First-principles data

Crystal & Symmetry & Case & Functional & Result \\
\hline
trigonal Pd$_5$SrH$_6$ & P3m1 & - & r²SCAN & average binding energy of the H atoms 0.16 eV per atom; (V$_{filled}$ − V$_{empty}$)/V$_{empty}$ for H insertion 21.3 %; decomposition energy after full hydrogen extraction (negative if stable) -15 meV/atom; energy above hull after full H removal -15 meV/atom; average binding energy E$_b$ of hydrogen 0.16 eV \\
trigonal AlGdGeH & P3m1 & - & r²SCAN & average binding energy of the H atoms -0.06 eV per atom; (V$_{filled}$ − V$_{empty}$)/V$_{empty}$ for H insertion 5.0 %; decomposition energy after full hydrogen extraction (negative if stable) 14 meV/atom; energy above hull after full H removal 14 meV/atom; average binding energy E$_b$ of hydrogen -0.06 eV \\
LaGaAlH & I41md & element: H & r²SCAN & average binding energy of the H atoms 0.63 eV per atom; (V$_{filled}$ − V$_{empty}$)/V$_{empty}$ for H insertion -2.7 %; decomposition energy after full hydrogen extraction (negative if stable) 17 meV/atom; magnitude of the volume change on inserting all its H 2.7 %; average binding energy E$_b$ of hydrogen 0.63 eV \\
tetragonal AlMn$_3$H & P4mm & element: H & r²SCAN & average binding energy of the H atoms 0.40 eV per atom; (V$_{filled}$ − V$_{empty}$)/V$_{empty}$ for H insertion -1.6 %; decomposition energy after full hydrogen extraction (negative if stable) 24 meV/atom; magnitude of the volume change on inserting all its H 1.6 %; average binding energy E$_b$ of hydrogen 0.40 eV \\
tetragonal Rh$_7$MgH$_2$ & P4/mmm & element: H & GGA-PBE & average binding energy of the H atoms 0.09 eV per atom; (V$_{filled}$ − V$_{empty}$)/V$_{empty}$ for H insertion 4.9 %; decomposition energy after full hydrogen extraction (negative if stable) 24 meV/atom; magnitude of the volume change on inserting all its H 4.9 %; average binding energy E$_b$ of hydrogen 0.09 eV \\
Th2AlH4 & I4/mcm & - & r²SCAN & average binding energy of the H atoms 0.70 eV per atom; (V$_{filled}$ − V$_{empty}$)/V$_{empty}$ for H insertion 12.2 %; decomposition energy after full hydrogen extraction (negative if stable) -6 meV/atom; energy above hull after full H removal -6 meV/atom; average binding energy E$_b$ of hydrogen 0.70 eV \\